Relaxed structures from a DFT study of Zn substituting for Ir at the Σ5 (310)[001] symmetric tilt grain boundary in CsCl-type IrAl

They can include metastable forms and reference structures, such as a clean host or a free molecule. Learned potentials proposed many of the starting structures, and made any amorphous part.

A periodic cell (Al78Ir77Zn), relaxed in r2SCAN with the first 24 atoms held:
156
Lattice="8.9808 0 0 0 9.4666 0 0 0 25.6128" pbc="T T T"
Al 1.497 4.186 0
Al 4.49 4.186 0
Al 7.484 4.186 0
Ir 0 9.082 0
Ir 2.994 9.082 0
Ir 5.987 9.082 0
Al 1.497 1.358 1.299
Al 4.49 1.358 1.299
Al 7.484 1.358 1.299
Ir 0 6.044 1.29
Ir 2.994 6.044 1.29
Ir 5.987 6.044 1.29
Al 1.497 7.976 1.957
Al 4.49 7.976 1.957
Al 7.484 7.976 1.957
Al 1.497 7.976 23.656
Al 4.49 7.976 23.656
Al 7.484 7.976 23.656
Al 1.497 1.358 24.313
Al 4.49 1.358 24.313
Al 7.484 1.358 24.313
Ir 0 6.044 24.323
Ir 2.994 6.044 24.323
Ir 5.987 6.044 24.323
Ir 0.001 3.26 2.097
Ir 2.995 3.26 2.093
Ir 5.989 3.26 2.093
Ir 0 0.39 3.084
Ir 2.993 0.392 3.086
Ir 5.988 0.392 3.085
Al 1.497 5.176 3.085
Al 4.491 5.175 3.084
Al 7.484 5.175 3.085
Al 1.497 2.356 3.998
Al 4.491 2.356 3.998
Al 7.485 2.356 3.998
Ir 2.993 7.087 4.048
Ir 5.988 7.087 4.048
Ir 0 7.086 4.053
Ir 0 4.237 5.002
Ir 2.994 4.237 4.994
Ir 5.988 4.237 4.995
Al 1.497 8.952 4.986
Al 4.491 8.953 4.985
Al 7.484 8.952 4.986
Ir 0 1.407 5.917
Ir 2.991 1.404 5.909
Ir 5.991 1.404 5.908
Al 1.499 6.153 5.916
Al 4.491 6.155 5.908
Al 7.482 6.153 5.915
Al 1.494 3.297 6.895
Al 4.491 3.296 6.888
Al 7.487 3.298 6.895
Ir 0 8.05 6.91
Ir 2.994 8.047 6.901
Ir 5.987 8.047 6.901
Al 1.494 0.503 7.825
Al 4.491 0.497 7.819
Al 7.488 0.503 7.825
Ir 0 5.214 7.814
Ir 3.002 5.214 7.808
Ir 5.98 5.214 7.809
Ir 0.001 2.392 8.844
Ir 2.991 2.363 8.761
Ir 5.991 2.363 8.76
Al 1.498 7.099 8.811
Al 4.49 7.082 8.815
Al 7.483 7.099 8.811
Al 1.522 4.308 9.688
Al 4.49 4.264 9.749
Al 7.459 4.307 9.689
Ir 3 9.045 9.717
Ir 5.982 9.045 9.716
Ir 0 9.075 9.729
Ir 8.979 6.147 10.705
Ir 2.987 6.186 10.736
Ir 5.99 6.186 10.736
Al 1.533 1.425 10.832
Al 7.45 1.426 10.832
Al 4.491 1.493 10.856
Ir 2.929 3.394 11.502
Ir 6.051 3.393 11.501
Al 1.493 8.088 11.509
Al 4.491 8.106 11.515
Al 7.488 8.088 11.509
Zn 0.002 3.45 11.589
Ir 0.003 0.35 12.796
Ir 2.995 0.4 12.805
Ir 5.991 0.4 12.804
Al 4.493 5.281 12.825
Al 1.501 5.339 12.856
Al 7.485 5.338 12.855
Ir 0.002 3.442 14.065
Ir 2.982 3.444 14.081
Ir 6.003 3.445 14.08
Al 1.515 8.127 14.115
Al 4.492 8.132 14.117
Al 7.471 8.127 14.115
Al 1.489 1.5 14.745
Al 7.496 1.5 14.746
Al 4.493 1.516 14.755
Ir 0.002 6.239 14.908
Ir 3.001 6.226 14.914
Ir 5.985 6.226 14.913
Al 1.49 4.307 15.885
Al 4.493 4.298 15.887
Al 7.495 4.307 15.885
Ir 0.002 9.087 15.887
Ir 2.997 9.093 15.897
Ir 5.988 9.092 15.897
Ir 0.002 2.384 16.845
Ir 2.993 2.393 16.849
Ir 5.992 2.393 16.849
Al 1.499 7.123 16.812
Al 4.492 7.124 16.816
Al 7.486 7.123 16.813
Al 1.498 0.522 17.792
Al 4.492 0.527 17.794
Al 7.486 0.522 17.792
Ir 0.002 5.233 17.799
Ir 2.995 5.235 17.799
Ir 5.99 5.235 17.799
Al 1.498 3.319 18.718
Al 4.492 3.319 18.719
Al 7.485 3.319 18.718
Ir 0.001 8.069 18.715
Ir 2.994 8.07 18.715
Ir 5.989 8.069 18.715
Ir 0.001 1.421 19.707
Ir 2.994 1.42 19.708
Ir 5.989 1.42 19.708
Al 1.499 6.166 19.696
Al 4.491 6.166 19.696
Al 7.484 6.166 19.697
Ir 2.994 4.25 20.617
Ir 5.988 4.25 20.617
Ir 0 4.25 20.617
Al 1.498 8.966 20.63
Al 4.491 8.966 20.629
Al 7.485 8.966 20.63
Al 1.498 2.367 21.616
Al 4.491 2.367 21.616
Al 7.485 2.367 21.616
Ir 0.001 7.095 21.564
Ir 2.994 7.095 21.564
Ir 5.988 7.095 21.564
Ir 0 0.398 22.529
Ir 2.994 0.397 22.53
Ir 5.987 0.397 22.53
Al 1.498 5.182 22.527
Al 4.491 5.182 22.526
Al 7.484 5.182 22.527
Ir 0.001 3.263 23.521
Ir 2.994 3.263 23.521
Ir 5.988 3.263 23.521

A periodic cell (Al78Ir77Zn), relaxed in r2SCAN with the first 24 atoms held:
156
Lattice="8.9808 0 0 0 9.4666 0 0 0 25.6128" pbc="T T T"
Al 1.497 4.186 0
Al 4.49 4.186 0
Al 7.484 4.186 0
Ir 0 9.082 0
Ir 2.994 9.082 0
Ir 5.987 9.082 0
Al 1.497 1.358 1.299
Al 4.49 1.358 1.299
Al 7.484 1.358 1.299
Ir 0 6.044 1.29
Ir 2.994 6.044 1.29
Ir 5.987 6.044 1.29
Al 1.497 7.976 1.957
Al 4.49 7.976 1.957
Al 7.484 7.976 1.957
Al 1.497 7.976 23.656
Al 4.49 7.976 23.656
Al 7.484 7.976 23.656
Al 1.497 1.358 24.313
Al 4.49 1.358 24.313
Al 7.484 1.358 24.313
Ir 0 6.044 24.323
Ir 2.994 6.044 24.323
Ir 5.987 6.044 24.323
Ir 0.001 3.262 2.084
Ir 2.995 3.262 2.085
Ir 5.988 3.262 2.085
Ir 0 0.395 3.072
Ir 2.994 0.393 3.072
Ir 5.987 0.393 3.072
Al 1.497 5.179 3.077
Al 4.491 5.18 3.077
Al 7.485 5.179 3.077
Al 1.497 2.363 3.984
Al 4.491 2.362 3.984
Al 7.485 2.363 3.984
Ir 0 7.089 4.029
Ir 2.995 7.09 4.038
Ir 5.987 7.09 4.038
Ir 0 4.246 4.981
Ir 2.994 4.246 4.979
Ir 5.988 4.246 4.978
Al 1.496 8.954 4.969
Al 4.491 8.955 4.973
Al 7.486 8.954 4.969
Ir 0 1.413 5.88
Ir 2.994 1.411 5.881
Ir 5.988 1.411 5.881
Al 1.497 6.159 5.903
Al 4.491 6.16 5.906
Al 7.485 6.159 5.903
Al 1.5 3.315 6.868
Al 4.491 3.317 6.864
Al 7.482 3.315 6.868
Ir 0.001 8.044 6.858
Ir 2.995 8.053 6.88
Ir 5.988 8.053 6.88
Al 1.494 0.504 7.787
Al 4.491 0.512 7.789
Al 7.489 0.504 7.787
Ir 0.001 5.226 7.807
Ir 2.993 5.224 7.799
Ir 5.99 5.224 7.799
Ir 0.001 2.389 8.713
Ir 2.999 2.385 8.725
Ir 5.984 2.385 8.725
Al 1.487 7.107 8.801
Al 4.491 7.098 8.794
Al 7.495 7.107 8.801
Al 1.494 4.32 9.72
Al 4.492 4.287 9.721
Al 7.489 4.32 9.72
Ir 0.001 9.068 9.666
Ir 3.007 9.07 9.677
Ir 5.976 9.07 9.675
Al 1.523 1.492 10.709
Al 7.461 1.492 10.709
Ir 3.006 6.206 10.704
Ir 5.976 6.206 10.704
Al 4.492 1.486 10.84
Ir 0 6.275 10.781
Ir 0.001 3.391 11.457
Ir 2.987 3.407 11.507
Ir 5.996 3.406 11.507
Al 1.535 8.147 11.482
Al 4.493 8.139 11.503
Al 7.449 8.148 11.482
Ir 2.902 0.4 12.806
Ir 6.084 0.403 12.807
Zn 0.002 1.127 12.808
Al 1.466 5.229 12.807
Al 7.518 5.229 12.807
Al 4.493 5.268 12.807
Ir 2.988 3.412 14.108
Ir 5.996 3.412 14.108
Al 1.534 8.149 14.133
Al 4.492 8.141 14.111
Al 7.449 8.149 14.133
Ir 0.001 3.395 14.158
Al 4.492 1.489 14.771
Ir 0.001 6.278 14.833
Al 1.524 1.496 14.904
Al 7.46 1.496 14.905
Ir 3.006 6.21 14.911
Ir 5.976 6.211 14.91
Al 1.494 4.324 15.895
Al 4.491 4.291 15.894
Al 7.489 4.324 15.895
Ir 0.002 9.072 15.947
Ir 3.007 9.074 15.938
Ir 5.976 9.074 15.938
Al 1.487 7.109 16.812
Al 4.491 7.101 16.82
Al 7.496 7.109 16.812
Ir 0.001 2.392 16.901
Ir 2.999 2.388 16.889
Ir 5.984 2.388 16.889
Al 1.494 0.506 17.827
Al 4.491 0.515 17.825
Al 7.489 0.506 17.827
Ir 0.001 5.229 17.808
Ir 2.993 5.227 17.815
Ir 5.991 5.227 17.815
Al 1.501 3.317 18.746
Al 4.491 3.32 18.75
Al 7.482 3.317 18.746
Ir 2.995 8.055 18.733
Ir 5.988 8.055 18.733
Ir 0.001 8.046 18.755
Ir 0 1.415 19.733
Ir 2.994 1.413 19.732
Ir 5.988 1.413 19.732
Al 1.497 6.16 19.711
Al 4.491 6.16 19.707
Al 7.485 6.16 19.711
Ir 0 4.247 20.633
Ir 2.994 4.247 20.635
Ir 5.987 4.247 20.635
Al 1.496 8.955 20.643
Al 4.491 8.956 20.639
Al 7.486 8.955 20.643
Al 1.497 2.364 21.629
Al 4.491 2.364 21.629
Al 7.485 2.364 21.629
Ir 0 7.089 21.584
Ir 2.995 7.091 21.574
Ir 5.987 7.091 21.575
Ir 0 0.395 22.54
Ir 2.994 0.392 22.54
Ir 5.987 0.392 22.541
Al 1.497 5.18 22.536
Al 4.491 5.18 22.536
Al 7.485 5.18 22.536
Ir 0.001 3.261 23.529
Ir 2.994 3.261 23.528
Ir 5.988 3.261 23.528

A periodic cell (Al78Ir77Zn), relaxed in r2SCAN with the first 24 atoms held:
156
Lattice="8.9808 0 0 0 9.4666 0 0 0 25.6128" pbc="T T T"
Al 1.497 4.186 0
Al 4.49 4.186 0
Al 7.484 4.186 0
Ir 0 9.082 0
Ir 2.994 9.082 0
Ir 5.987 9.082 0
Al 1.497 1.358 1.299
Al 4.49 1.358 1.299
Al 7.484 1.358 1.299
Ir 0 6.044 1.29
Ir 2.994 6.044 1.29
Ir 5.987 6.044 1.29
Al 1.497 7.976 1.957
Al 4.49 7.976 1.957
Al 7.484 7.976 1.957
Al 1.497 7.976 23.656
Al 4.49 7.976 23.656
Al 7.484 7.976 23.656
Al 1.497 1.358 24.313
Al 4.49 1.358 24.313
Al 7.484 1.358 24.313
Ir 0 6.044 24.323
Ir 2.994 6.044 24.323
Ir 5.987 6.044 24.323
Ir 0.002 3.264 2.09
Ir 2.995 3.265 2.095
Ir 5.99 3.265 2.095
Ir 0 0.401 3.083
Ir 2.994 0.401 3.081
Ir 5.988 0.401 3.081
Al 1.498 5.186 3.085
Al 4.491 5.185 3.086
Al 7.484 5.186 3.085
Al 1.498 2.37 3.995
Al 4.491 2.371 3.996
Al 7.485 2.369 3.995
Ir 2.993 7.099 4.046
Ir 5.988 7.099 4.046
Ir 0 7.101 4.051
Ir 0.001 4.256 4.996
Ir 2.993 4.259 5
Ir 5.989 4.259 5
Al 1.498 8.971 4.982
Al 4.491 8.97 4.977
Al 7.484 8.971 4.982
Ir 0 1.428 5.904
Ir 2.994 1.425 5.899
Ir 5.988 1.425 5.899
Al 1.494 6.172 5.917
Al 4.491 6.174 5.914
Al 7.487 6.173 5.917
Al 1.498 3.329 6.888
Al 4.491 3.325 6.89
Al 7.485 3.329 6.888
Ir 0.001 8.08 6.899
Ir 2.996 8.071 6.89
Ir 5.986 8.071 6.889
Al 1.494 0.531 7.817
Al 4.491 0.52 7.802
Al 7.488 0.531 7.817
Ir 2.998 5.247 7.821
Ir 5.984 5.247 7.821
Ir 0 5.269 7.843
Ir 0.001 2.409 8.751
Ir 3.001 2.385 8.753
Ir 5.981 2.385 8.753
Al 1.498 7.148 8.797
Al 4.491 7.12 8.822
Al 7.484 7.148 8.797
Al 1.527 4.268 9.684
Al 4.491 4.316 9.728
Al 7.455 4.269 9.684
Ir 0.001 9.097 9.729
Ir 3.001 9.092 9.704
Ir 5.981 9.092 9.703
Ir 2.924 6.232 10.713
Ir 6.056 6.232 10.714
Zn 0 6.085 10.784
Al 1.491 1.508 10.873
Al 4.491 1.493 10.868
Al 7.492 1.508 10.873
Ir 2.994 3.436 11.51
Ir 5.988 3.436 11.509
Ir 0.001 3.496 11.489
Al 4.492 8.114 11.505
Al 1.547 8.179 11.496
Al 7.435 8.179 11.496
Ir 0.002 0.312 12.828
Ir 3.006 0.408 12.846
Ir 5.98 0.409 12.846
Al 4.493 5.265 12.819
Al 1.583 5.205 12.9
Al 7.401 5.204 12.901
Ir 0.002 3.378 14.097
Ir 3.009 3.381 14.119
Ir 5.975 3.381 14.119
Al 1.516 8.06 14.092
Al 4.492 8.084 14.103
Al 7.468 8.061 14.092
Al 1.494 1.456 14.772
Al 4.492 1.45 14.803
Al 7.49 1.456 14.772
Ir 0.001 6.166 14.872
Ir 3.008 6.176 14.93
Ir 5.975 6.176 14.929
Al 1.498 4.256 15.893
Al 4.492 4.257 15.916
Al 7.485 4.256 15.893
Ir 0.002 9.035 15.881
Ir 2.993 9.039 15.899
Ir 5.99 9.039 15.9
Al 1.494 7.08 16.805
Al 4.492 7.087 16.826
Al 7.488 7.08 16.805
Ir 0.001 2.349 16.859
Ir 2.994 2.347 16.869
Ir 5.99 2.347 16.869
Al 1.495 0.483 17.793
Al 4.492 0.484 17.799
Al 7.488 0.483 17.793
Ir 0.001 5.203 17.79
Ir 2.992 5.2 17.811
Ir 5.991 5.2 17.811
Al 1.497 3.288 18.729
Al 4.491 3.287 18.733
Al 7.485 3.288 18.729
Ir 0.001 8.037 18.712
Ir 2.992 8.037 18.718
Ir 5.99 8.037 18.718
Ir 0.001 1.393 19.711
Ir 2.993 1.391 19.714
Ir 5.989 1.391 19.715
Al 1.497 6.141 19.699
Al 4.491 6.141 19.702
Al 7.485 6.141 19.699
Ir 0 4.232 20.616
Ir 2.993 4.229 20.624
Ir 5.988 4.229 20.624
Al 1.497 8.944 20.632
Al 4.491 8.943 20.632
Al 7.485 8.944 20.632
Al 4.491 2.35 21.618
Al 1.497 2.351 21.618
Al 7.484 2.351 21.618
Ir 0 7.08 21.564
Ir 2.993 7.079 21.565
Ir 5.988 7.079 21.565
Ir 0 0.387 22.531
Ir 2.993 0.386 22.532
Ir 5.987 0.386 22.533
Al 1.497 5.172 22.531
Al 4.491 5.172 22.531
Al 7.484 5.172 22.531
Ir 0 3.258 23.519
Ir 2.994 3.257 23.521
Ir 5.987 3.257 23.521

A periodic cell (Al78Ir77Zn), relaxed in r2SCAN with the first 24 atoms held:
156
Lattice="8.9808 0 0 0 9.4666 0 0 0 25.6128" pbc="T T T"
Al 1.497 4.186 0
Al 4.49 4.186 0
Al 7.484 4.186 0
Ir 0 9.082 0
Ir 2.994 9.082 0
Ir 5.987 9.082 0
Al 1.497 1.358 1.299
Al 4.49 1.358 1.299
Al 7.484 1.358 1.299
Ir 0 6.044 1.29
Ir 2.994 6.044 1.29
Ir 5.987 6.044 1.29
Al 1.497 7.976 1.957
Al 4.49 7.976 1.957
Al 7.484 7.976 1.957
Al 1.497 7.976 23.656
Al 4.49 7.976 23.656
Al 7.484 7.976 23.656
Al 1.497 1.358 24.313
Al 4.49 1.358 24.313
Al 7.484 1.358 24.313
Ir 0 6.044 24.323
Ir 2.994 6.044 24.323
Ir 5.987 6.044 24.323
Ir 0.001 3.264 2.091
Ir 2.994 3.264 2.088
Ir 5.989 3.264 2.088
Ir 0 0.399 3.083
Ir 2.994 0.395 3.08
Ir 5.987 0.395 3.079
Al 1.497 5.181 3.086
Al 4.491 5.18 3.086
Al 7.485 5.181 3.086
Al 1.497 2.365 3.994
Al 4.491 2.369 3.986
Al 7.485 2.365 3.994
Ir 0 7.093 4.042
Ir 2.995 7.091 4.048
Ir 5.987 7.091 4.048
Ir 0 4.248 4.997
Ir 2.994 4.246 4.994
Ir 5.988 4.246 4.994
Al 1.495 8.955 4.982
Al 4.491 8.955 4.984
Al 7.487 8.955 4.982
Ir 0 1.419 5.897
Ir 3.003 1.416 5.891
Ir 5.979 1.416 5.891
Al 1.493 6.165 5.917
Al 4.491 6.157 5.917
Al 7.489 6.165 5.917
Al 1.493 3.314 6.898
Al 4.491 3.309 6.895
Al 7.489 3.313 6.898
Ir 0.001 8.073 6.917
Ir 2.998 8.052 6.898
Ir 5.984 8.052 6.898
Al 1.539 0.526 7.77
Al 4.491 0.502 7.837
Al 7.443 0.526 7.77
Ir 0.001 5.23 7.814
Ir 2.996 5.221 7.816
Ir 5.986 5.221 7.816
Ir 0.001 2.334 8.762
Ir 2.995 2.378 8.764
Ir 5.987 2.378 8.764
Al 1.5 7.091 8.811
Al 4.491 7.117 8.823
Al 7.482 7.092 8.811
Zn 0.002 9.153 9.567
Al 1.49 4.282 9.728
Al 4.491 4.309 9.729
Al 7.492 4.282 9.728
Ir 2.95 9.072 9.728
Ir 6.032 9.072 9.729
Ir 0.001 6.189 10.732
Ir 2.985 6.223 10.731
Ir 5.997 6.223 10.731
Al 1.52 1.489 10.883
Al 4.492 1.485 10.853
Al 7.463 1.489 10.884
Ir 0.001 3.381 11.515
Ir 3.001 3.434 11.524
Ir 5.982 3.434 11.524
Al 1.432 8.146 11.493
Al 4.492 8.142 11.498
Al 7.552 8.146 11.493
Ir 2.998 0.41 12.838
Ir 5.988 0.41 12.839
Al 1.483 5.268 12.811
Al 4.492 5.288 12.81
Al 7.501 5.268 12.811
Ir 0.002 0.43 12.877
Ir 0.001 3.416 14.105
Ir 2.994 3.428 14.101
Ir 5.988 3.427 14.101
Al 1.492 8.12 14.107
Al 4.491 8.114 14.106
Al 7.49 8.12 14.107
Al 1.503 1.495 14.791
Al 4.492 1.493 14.773
Al 7.48 1.495 14.791
Ir 0 6.21 14.898
Ir 2.994 6.209 14.899
Ir 5.987 6.209 14.899
Al 1.496 4.294 15.895
Al 4.491 4.293 15.895
Al 7.487 4.294 15.895
Ir 0.001 9.069 15.913
Ir 2.996 9.071 15.898
Ir 5.987 9.071 15.897
Al 1.495 7.107 16.806
Al 4.491 7.104 16.804
Al 7.487 7.107 16.806
Ir 0.001 2.383 16.868
Ir 2.994 2.379 16.863
Ir 5.988 2.379 16.864
Al 1.497 0.511 17.799
Al 4.491 0.511 17.796
Al 7.485 0.511 17.799
Ir 0.001 5.225 17.806
Ir 2.994 5.225 17.804
Ir 5.989 5.225 17.804
Al 1.498 3.311 18.73
Al 4.491 3.311 18.729
Al 7.484 3.311 18.73
Ir 0 8.057 18.719
Ir 2.994 8.059 18.712
Ir 5.987 8.058 18.712
Ir 0 1.412 19.715
Ir 2.994 1.411 19.714
Ir 5.987 1.41 19.715
Al 1.497 6.16 19.699
Al 4.491 6.16 19.698
Al 7.485 6.16 19.699
Ir 0 4.245 20.623
Ir 2.993 4.245 20.623
Ir 5.987 4.245 20.623
Al 1.497 8.957 20.63
Al 4.49 8.957 20.629
Al 7.484 8.957 20.63
Al 1.497 2.362 21.619
Al 4.491 2.362 21.619
Al 7.484 2.362 21.619
Ir 0 7.091 21.566
Ir 2.994 7.091 21.564
Ir 5.987 7.091 21.564
Ir 0 0.394 22.532
Ir 2.994 0.393 22.532
Ir 5.987 0.393 22.533
Al 1.497 5.18 22.529
Al 4.49 5.179 22.529
Al 7.484 5.18 22.529
Ir 0.001 3.261 23.523
Ir 2.994 3.261 23.523
Ir 5.988 3.261 23.523

A slab (Al78Ir77Zn), relaxed in r2SCAN with the first 24 atoms held:
156
Lattice="8.9808 0 0 0 9.4666 0 0 0 38.58" pbc="T T F"
Al 1.499 7.913 16.852
Al 4.492 7.913 16.852
Al 7.486 7.913 16.852
Al 1.499 1.309 17.515
Al 4.492 1.309 17.515
Al 7.486 1.309 17.515
Ir 0.002 5.98 17.542
Ir 2.995 5.98 17.542
Ir 5.989 5.98 17.542
Al 1.499 4.112 18.808
Al 4.492 4.112 18.808
Al 7.486 4.112 18.808
Ir 0.002 9.014 18.815
Ir 2.995 9.014 18.815
Ir 5.989 9.014 18.815
Al 1.499 1.297 20.113
Al 4.492 1.297 20.113
Al 7.486 1.297 20.113
Ir 0.002 5.979 20.097
Ir 2.995 5.979 20.097
Ir 5.989 5.979 20.097
Al 1.499 7.908 20.777
Al 4.492 7.908 20.777
Al 7.486 7.908 20.777
Al 1.493 5.081 6.519
Al 4.514 5.056 6.47
Al 7.462 5.08 6.538
Ir 8.979 3.304 7.335
Ir 5.986 3.236 7.362
Ir 3.006 3.281 7.361
Zn 1.317 7.822 7.355
Al 4.485 1.288 8.03
Al 7.457 1.313 8.062
Al 1.532 1.357 8.072
Ir 5.987 6.13 8.191
Ir 2.977 6.157 8.178
Al 4.512 4.241 9.131
Al 1.481 4.279 9.12
Al 7.498 4.282 9.12
Ir 0.011 9.044 9.106
Ir 2.991 8.979 9.097
Ir 5.992 8.972 9.109
Al 7.585 7.079 9.857
Al 1.442 7.07 9.99
Al 4.495 7.116 9.994
Ir 2.997 2.327 10.102
Ir 5.994 2.335 10.106
Ir 8.979 2.358 10.095
Al 1.507 0.422 10.944
Al 4.505 0.41 10.935
Al 7.462 0.418 10.949
Ir -0.001 5.198 11.012
Ir 3 5.191 11.004
Ir 6.001 5.2 11.022
Al 1.499 3.267 11.935
Al 4.497 3.272 11.932
Al 7.486 3.267 11.941
Ir 8.975 8.001 11.939
Ir 2.991 7.992 11.953
Ir 5.997 7.986 11.956
Ir 2.998 1.349 12.908
Ir 0.001 1.353 12.903
Ir 5.987 1.351 12.913
Al 1.498 6.11 12.905
Al 4.495 6.112 12.899
Al 7.488 6.112 12.907
Ir 0.003 4.189 13.847
Ir 2.996 4.197 13.823
Ir 5.991 4.196 13.832
Al 1.496 8.906 13.823
Al 4.496 8.903 13.822
Al 7.485 8.907 13.827
Al 1.501 2.298 14.802
Al 4.492 2.302 14.804
Al 7.485 2.299 14.806
Ir 0.002 7.04 14.787
Ir 2.996 7.038 14.79
Ir 5.989 7.037 14.794
Ir 0.002 0.34 15.739
Ir 2.995 0.339 15.739
Ir 5.989 0.339 15.742
Al 1.501 5.128 15.734
Al 4.492 5.126 15.733
Al 7.485 5.127 15.736
Ir 0.003 3.208 16.723
Ir 2.994 3.209 16.712
Ir 5.991 3.209 16.716
Ir 0.002 3.203 20.902
Ir 2.996 3.203 20.903
Ir 5.988 3.203 20.904
Ir 0.002 0.331 21.89
Ir 2.995 0.331 21.89
Ir 5.989 0.331 21.89
Al 1.499 5.12 21.896
Al 4.492 5.121 21.896
Al 7.485 5.12 21.896
Al 1.499 2.296 22.81
Al 4.492 2.296 22.811
Al 7.486 2.296 22.81
Ir 0.002 7.029 22.853
Ir 2.995 7.03 22.853
Ir 5.989 7.029 22.853
Ir 0.002 4.183 23.788
Ir 2.995 4.183 23.789
Ir 5.989 4.183 23.789
Al 1.498 8.89 23.808
Al 4.492 8.89 23.808
Al 7.486 8.89 23.808
Ir 0.002 1.346 24.709
Ir 2.995 1.346 24.709
Ir 5.989 1.346 24.709
Al 1.499 6.098 24.734
Al 4.492 6.098 24.734
Al 7.486 6.098 24.734
Al 1.499 3.261 25.683
Al 4.492 3.261 25.683
Al 7.486 3.26 25.683
Ir 0.002 7.981 25.702
Ir 2.995 7.981 25.703
Ir 5.989 7.981 25.703
Ir 0.002 5.151 26.605
Ir 2.996 5.151 26.605
Ir 5.989 5.151 26.605
Al 1.499 0.422 26.651
Al 4.493 0.422 26.651
Al 7.486 0.422 26.651
Ir 0.003 2.34 27.537
Ir 2.996 2.34 27.537
Ir 5.99 2.34 27.537
Al 1.499 7.039 27.661
Al 4.493 7.039 27.661
Al 7.486 7.039 27.661
Ir 0.003 8.966 28.494
Ir 2.996 8.966 28.494
Ir 5.99 8.966 28.494
Al 1.499 4.286 28.592
Al 4.493 4.286 28.592
Al 7.486 4.286 28.592
Al 1.499 1.416 29.471
Al 4.493 1.416 29.471
Al 7.487 1.416 29.471
Ir 0.001 6.162 29.474
Ir 2.995 6.162 29.475
Ir 5.989 6.162 29.475
Ir 0.003 3.306 30.368
Ir 2.996 3.306 30.368
Ir 5.99 3.306 30.368
Al 1.499 7.923 30.559
Al 4.493 7.923 30.559
Al 7.487 7.923 30.559
Ir 0.004 0.408 31.243
Ir 2.997 0.408 31.243
Ir 5.991 0.408 31.243
Al 1.5 2.236 32.083
Al 4.494 2.236 32.083
Al 7.487 2.236 32.083
